Computed values

Calculations on Pb4 S1 Se2 Te1 [Cm] ([001] axis strained uniaxially by +1%) with PET-MAD-S 1.6 (machine-learned potential) (remark: without LO-TO splitting) yield a maximum zone-center phonon frequency (no LO-TO splitting) of 169 1/cm.
Calculations on Nb1 Ni1 [P4/nmm] with PET-OMat-S (machine-learned potential) (remark: without LO-TO splitting) yield a maximum zone-center phonon frequency (no LO-TO splitting) of 241 1/cm.
With PET-OMat-S (machine-learned potential), we obtain for Ge3 Se1 Te2 [P3m1] (+1.2% (0001) biaxial strain) (remark: without LO-TO splitting) a maximum zone-center phonon frequency (no LO-TO splitting) of 179 1/cm.
Calculations on Ge1 O7 Sc2 Si1 [Cm] with r2SCAN (remark: without LO-TO splitting) yield a maximum zone-center phonon frequency (no LO-TO splitting) of 1105 1/cm.